First-principles data

Within r2SCAN+rVV10, Rb<sub>6</sub>In<sub>3</sub>As<sub>5</sub> in #64 is found to have a shear modulus of 10 GPa and a Young's modulus of 26 GPa.
Within r2SCAN, the (001) surface of PrW2Si2C in P4/mmm (another cut) is found to have a surface energy of 1.63 J/m².
YScTe<sub>2</sub>Se<sub>2</sub> in #2 (temperature: 300) was studied in r2SCAN, where its lattice thermal conductivity along c at 300 K by the Boltzmann equation in r2SCAN equals 1.27 W/(m K).
Within HSE06, Ni<sub>5</sub>O<sub>8</sub> in #166 (temperature: 300) (remark: without scattering by spins) is found to have a lattice thermal conductivity in its best direction at 300 K by the Boltzmann equation in HSE06 of 37.57 W/(m K), a mean lattice thermal conductivity with one isotope of each element at 300 K by the Boltzmann equation in HSE06 of 30.07 W/(m K), a lattice thermal conductivity along a at 300 K by the Boltzmann equation in HSE06 of 37.57 W/(m K), a lattice thermal conductivity along b at 300 K by the Boltzmann equation in HSE06 of 37.57 W/(m K) and a lattice thermal conductivity along c at 300 K by the Boltzmann equation in HSE06 of 11.95 W/(m K).
Nb<sub>2</sub>W<sub>2</sub>AlC<sub>3</sub> in #194 was studied in r2SCAN, where its formation energy equals -0.32 eV per atom.
Zn<sub>2</sub>PtO<sub>4</sub> in #65 was studied in r2SCAN, where its volume equals 11.4 Å³ per atom.
Li<sub>8</sub>Al<sub>16</sub>Nb<sub>5</sub>V<sub>3</sub>N<sub>32</sub> in #1 was studied in SCAN, where its computed least direct gap equals 2.51 eV.
Within HSE06+D3, Ca<sub>3</sub>SnTe<sub>2</sub>Br<sub>4</sub> in #160 is found to have a computed band gap of 2.26 eV.
Li<sub>2</sub>Y<sub>2</sub>MgHfZr<sub>3</sub>N<sub>8</sub> in #156 (spin-orbit: if heavy) was studied in the Boltzmann equation for a metal (on r2SCAN's electron-phonon coupling, with PBEsol's spin-orbit correction), where its phonon-limited resistivity at 300 K in r2SCAN, with any correction for spin-orbit coupling equals 34.37 μΩ cm, its phonon-limited resistivity at 300 K along the best direction equals 22.94 μΩ cm, its ratio of the highest to the lowest resistivity by direction equals 469.54, its mean free path of electrons at 300 K in r2SCAN, with any correction for spin-orbit coupling equals 7.9 nm, its Drude lifetime of the electrons at 300 K in r2SCAN, with any correction for spin-orbit coupling equals 10.8 fs and its resistivity at 300 K of a square wire 8 nm wide in r2SCAN, with any correction for spin-orbit coupling equals 35.9 μΩ cm.
(SF<sub>3</sub>)(BF<sub>4</sub>) in #146 was studied in an optimally tuned hybrid, where its computed band gap equals 11.64 eV.
Zr<sub>4</sub>AlC<sub>3</sub> in #194 was studied in r2SCAN+rVV10, where its shear modulus equals 127 GPa and its Young's modulus equals 303 GPa.
La3RuON4 in P4/mbm was studied in r2SCAN+rVV10, where its density equals 7.20 g/cm³, its energy above competing phases equals 265 meV/atom, its cohesive energy equals 5.94 eV/atom and its states at Fermi level equals 0.43 per eV per atom.
GdMo<sub>5</sub>O<sub>8</sub> in #14 was studied in r2SCAN+U, where its magnetic moment equals 0.00 μB per atom.
ZrTi2N4 in Fd-3m was studied in r2SCANh, where its computed least direct gap equals 1.47 eV, its density equals 4.97 g/cm³ and its energy above competing phases equals 103 meV/atom.
Hg<sub>2</sub>Zn<sub>3</sub>Se<sub>5</sub> in #4 was studied in r2SCAN+rVV10, where its density equals 6.64 g/cm³, its energy above competing phases equals 19 meV/atom and its cohesive energy equals 2.58 eV/atom.
Cu<sub>2</sub>ZnPtO<sub>4</sub> in #65 was studied in r2SCAN+U, where its largest atomic moment equals 0.61 μB, its magnetisation equals 0.00 T and its lead of parallel spins over the best other order equals -14 meV per magnetic atom.
PbBi2ThSi3O12 in P213 was studied in r2SCAN, where its formation energy equals -2.59 eV per atom.
Within r2SCAN, CsNaCaI<sub>3</sub>Br in #62 is found to have a volume of 40.9 Å³ per atom.
Sr<sub>4</sub>Fe<sub>4</sub>O<sub>11</sub> in #65 was studied in r2SCAN+U, where its bulk modulus equals 150 GPa.
Y<sub>8</sub>Pt<sub>8</sub>O<sub>27</sub> in #25 (temperature: 300, grain: 50) was studied in r2SCAN, where its lattice thermal conductivity along c at 300 K by the Boltzmann equation in r2SCAN equals 13.42 W/(m K) and its share of the lattice thermal conductivity in r2SCAN at 300 K that is left in grains of 50 nm equals 29 %.
Ti<sub>2</sub>B<sub>2</sub>C in #194 was studied in PBEsol, where its volume equals 9.0 Å³ per atom.
Within HSE06, MgAl<sub>2</sub>SiN<sub>4</sub> in #121 (temperature: 300) is found to have a lattice thermal conductivity along c at 300 K by the Boltzmann equation in HSE06 of 116.33 W/(m K).
Ti<sub>2</sub>C in #136 (gap: HSE06, wavelength: 248, period: 100, width: 30, height: 150) was studied in Meep, on r2SCAN, where its wire-grid extinction ratio at 248 nm equals 36.3 dB and its wire-grid transmittance at 248 nm equals 44 %.
CaSn4Te5 in I4/m (temperature: 300) was studied in PBEsol, where its lattice thermal conductivity in its best direction at 300 K by the Boltzmann equation in PBEsol equals 2.87 W/(m K), its mean lattice thermal conductivity with one isotope of each element at 300 K by the Boltzmann equation in PBEsol equals 2.31 W/(m K), its share of the heat-carrying phonons' scattering that is by four-phonon collisions at 300 K by the Boltzmann equation in PBEsol equals 20.7 %, its free path beyond which half of the heat is carried at 300 K by the Boltzmann equation in PBEsol equals 9.3 nm, its lattice thermal conductivity along a at 300 K by the Boltzmann equation in PBEsol equals 2.00 W/(m K) and its lattice thermal conductivity along b at 300 K by the Boltzmann equation in PBEsol equals 2.00 W/(m K).
Ba7Pt2Bi2 in Imm2 was studied in r2SCAN+rVV10, where its magnetic moment equals 0.00 μB per atom.
Within r2SCAN, BaSr<sub>3</sub>Zn<sub>4</sub>Sn<sub>19</sub> in #160 is found to have a bulk modulus of 43 GPa.
Within r2SCAN, MoTcAlB2 in Cmcm is found to have a bulk modulus of 263 GPa.
MgAl<sub>3</sub>ZrN<sub>5</sub> in #160 was studied in r2SCAN, where its formation energy equals -1.55 eV per atom.
Within HSE06, BiMgSeI3 in P3m1 is found to have a computed band gap of 2.23 eV.
AgMnSe2 in I-42d was studied in r2SCAN, where its magnetic moment equals 1.00 μB per atom.
CdSe in Pm-3n was studied in r2SCAN, where its formation energy equals -0.66 eV per atom. Experimentally, CdSe (α, P63mc) has a formation enthalpy of -142 kJ/mol (298.15 K, third-law evaluation of vapour pressures, Knudsen torsion effusion).
Within r2SCAN, AgCu2Sc3Se6 in P31m is found to have a magnetic moment of 0.00 μB per atom.